First-principles data

Q: What does r2SCAN+U give for La2CuFeO6 (P21/c)?
A: The magnetic moment is 0.00 μB/atom.

Task: estimate the r2SCAN result for Mn2NiCuAs2 (P-62m).
Answer: magnetic moment 0.00 μB/atom

Task: estimate the r2SCAN+D4 result for tantalum diselenide (P-3m1).
Answer: magnetic moment 0.27 μB/atom

Task: estimate the PBE result for CsFeS2 (Immm).
Answer: magnetic moment 0.00 μB/atom

Task: estimate the r2SCAN result for Ba2HfS4 (I4/mmm).
Answer: magnetic moment 0.00 μB/atom

Task: estimate the r2SCAN result for Cs2LiRuO4 (Cmc21).
Answer: magnetic moment 0.38 μB/atom

Q: What does r2SCAN give for Nb2WOs5 (Cmmm)?
A: The magnetic moment is 0.00 μB/atom.

Q: What does r2SCAN give for Co3NiN (Pm-3m)?
A: The magnetic moment is 1.14 μB/atom.

Q: What does PBE give for K2Au3Tl (Pmma)?
A: The magnetic moment is 0.00 μB/atom.

Task: estimate the PBE result for RuIr2Zn (Cmcm).
Answer: magnetic moment 0.25 μB/atom

Task: estimate the r2SCAN result for Pb2ScOsO6 (C2/m).
Answer: magnetic moment 0.00 μB/atom

Task: estimate the r2SCAN result for La2Bi2Ti3O12 (Imm2).
Answer: magnetic moment 0.00 μB/atom

Task: estimate the r2SCAN result for CaCuSi (Imm2).
Answer: magnetic moment 0.00 μB/atom

Task: estimate the PBE result for BaSn(BO3)2 (R-3).
Answer: magnetic moment 0.00 μB/atom

Task: estimate the r2SCAN+rVV10 result for RbCa2InBr6 (Amm2).
Answer: magnetic moment 0.00 μB/atom

Q: What does r2SCAN+rVV10 give for CrSeCl (P3m1)?
A: The magnetic moment is 1.00 μB/atom.